At the PBEsol with Hubbard-I f levels level, TmFe4B (space group P6/mmm) shows a calculated energy gap within Hubbard-I (either gapless or with a 4f level as a gap edge) of 0.00 eV.